Computed values

formula; case; functional; Zn charge in Knizia's intrinsic atomic orbital scheme [e]; intrinsic atomic orbital charge on the iminodiacetate ligand [e]; IAO group charge averaged over the water ligands [e]; most positive IAO partial charge among the hydrogen atoms [e]
aqueous [Zn(C4H5NO4)(H2O)3] complex; "octahedral, singlet, ligand bound by 1 amine N and 2 carboxyl O; ligand, in any protonation state: iminodiacetate"; ωB97M-V/SMD//B3LYP-D4 with no outer waters; 1.55; -1.74; 0.06; 0.433